Simulation summary

compound & system & method & remark & Ga 2p chemical shift in binding energy, referenced to the average of all Ga sites in the defect-free film [eV] \\
\hline
low-density amorphous structure of InGaZnO₄ at 5.24 grams per cubic centimetre & Ga atom (neighbours O at 1.84, 1.85, 1.86 and 1.86 Å; nearest metal In at 3.04 Å; 1.95 Å from the defect) at an O vacancy (charge +2; the missing O was bonded to 2 In, 1 Ga and 1 Zn; nearest metals Zn at 1.9 Å, Ga at 2.0 Å, In at 2.3 Å, In at 3.1 Å and In at 3.6 Å) & LAK ΔSCF on r2SCAN geometries & not checked against measurements; a learned potential made the glass; includes a lasting rearrangement of the glass; without the cell's charged background, about 0.2 eV higher per unit of positive charge & -0.57 \\